Simulation summary

Crystal & Case & Theory & Remark & Result \\
\hline
intermediate in the aqueous cleavage of the Si-C bond of SiF3-CH3 (a cluster model of a low-k organosilicate) by OH⁻ & 6 further explicit waters, etchant at 1 mol/L, associative path; at this point: adduct & B3LYP-D4/C-PCM & - & internuclear distance of the scissile Si–C bond to the leaving group 1.868 Å; Si–O bond distance (new bond) 1.671 Å; new bond–leaving group bond angle 124 ° \\
a-InGaZnO₄ (low density, 5.53 g/cc) & O atom (bonded to 3 Ga; 3.29 Å from the defect) at an O vacancy holding one H (charge +1; as H on metal; the missing O was bonded to 1 Ga and 2 Zn; nearest metals Zn at 2.1 Å, Ga at 2.2 Å, Zn at 2.5 Å, Zn at 3.3 Å and Ga at 3.8 Å) & LAK on r²SCAN geometries & such values missed their lab check; a learned potential made the glass; includes a lasting rearrangement of the glass & ¹⁷O quadrupolar coupling constant C_Q 4.05 MHz \\
amorphous ternary oxide containing gallium and zinc in a mole ratio of 1 to 1 & Ga atom (neighbours O at 1.82, 1.82, 1.85 and 1.90 Å; nearest metal Zn at 3.07 Å; 4.17 Å from the defect) at an O vacancy holding two H (charge +1; as H2; the missing O was bonded to 2 Ga and 2 Zn; nearest metals Ga at 1.9 Å, Zn at 2.4 Å, Zn at 3.0 Å, Zn at 3.0 Å and Ga at 3.1 Å) & LAK on r²SCAN geometries & not checked against measurements; a learned potential made the glass; the isotropic part lacks core polarization; this form is never the stable one in HSE06 & ⁶⁹Ga Fermi-contact hyperfine constant 57.1 MHz; ⁶⁹Ga hyperfine tensor principal component with the smallest absolute value 54.8 MHz; intermediate-magnitude principal value of the ⁶⁹Ga hyperfine tensor 54.9 MHz; principal ⁶⁹Ga hyperfine coupling constant of largest magnitude 61.4 MHz \\
the reaction Rh(C2H5)Cl2* → RhCl2* + C2H5* on Rh(111) & - & rev-vdW-DF2 & - & d(Rh–C) at the transition state for the bond being cleaved 2.46 Å; ν_imag of the transition state (magnitude, slab frozen) 95 1/cm; q_Bader(ads) at the TS -0.55 e; change in forward activation energy on including zero-point energy -0.04 eV \\
bare TiSi₂ (C54) (001) & reaction RuCp2 → C10H9Ru* + H* (by C-H scission, with further changes of bonds; RuCp2 = bis(cyclopentadienyl)ruthenium), 1.57 nm² cell & rev-vdW-DF2//r²SCAN+rVV10 & r2SCAN+rVV10 missed its lab check on barriers; a higher saddle may lie on the way; other bonds change too; the slab has a lower form & ΔE‡ relative to the separated reactants -1.81 eV \\
second transition state in the aqueous oxidation of the In-As bond of In(OH)2(H2O)-AsH2 (a cluster model of InAs) by Cl2 & 3 further explicit waters, etchant at 1 mol/L, multistep oxidation; at this point: In-As breaks and 3 H transfers & B3LYP-D4/C-PCM & - & internuclear distance of the scissile In–As bond to the leaving group 3.770 Å; modulus of the imaginary frequency ω_i 579 1/cm \\
substitution step from [WO₂F(OH)₂(H₂O)]⁻ to [WO₂F₂(OH)(H₂O)]⁻ in water (HF consumed, H₂O released) & - & PBE0-D3(BJ)/SMD//B3LYP-D4 with 12 explicit outer waters & not checked against measurements, and ωB97M-V/SMD's mean absolute error on binding constants is 1.8 log units & log K at 25 °C 2.1 \\
β-Ga₂O₃ & Hf_Ga, octahedral Ga site, charge +1, no free-carrier scattering, 1e20 defects/cm³, averaged over directions & HSE06 (partly with r²SCAN force constants) + T-matrix and Boltzmann transport & the same calculation in r2SCAN missed its lab check on dopants that give free carriers; the defect's scattering is probably a little low & lattice thermal conductivity (T = 300 K, boundary mean free path Λ_b = 20 nm) 5.01 W m⁻¹ K⁻¹; lattice thermal conductivity (T = 300 K, boundary mean free path Λ_b = 100 nm) 7.49 W m⁻¹ K⁻¹; lattice thermal conductivity (T = 300 K, boundary mean free path Λ_b = 1000 nm) 10.8 W m⁻¹ K⁻¹ \\
gaseous HfCpH & name: (cyclopentadienyl)hydridohafnium & r²SCAN-D4//ωB97X-D3(BJ) & a ground state's spin is unsure; a structure keeps a stray imaginary mode & E(triplet) − E(singlet) -0.05 eV \\
gas-phase dissociative ionization e⁻ + TiMe4 → TiMe3⁺ + CH3 + 2 e⁻ & - & PBE0-D3(BJ)//ωB97X-D3(BJ) & not checked against measurements & thermochemical threshold E_th(0 K) 9.51 eV \\
gas-phase reaction Al2(CH3)6 → 2 Al(CH3)3 & - & r²SCAN-D4//PBE0-D3(BJ) & not checked against measurements & ΔH_298 of dissociation 98.4 kJ mol⁻¹ \\
bare RuAl(110) & C atom (bonded to 3 H and N; one of 2 alike) of intact adsorbed HNMe2, coverage 1.00 per nm² & r²SCAN ΔSCF on r²SCAN+rVV10 geometries & its lab check passed, but had no case like this & E_B(C 1s) (E_F = 0, calibrated to one experimental line) 285.83 eV \\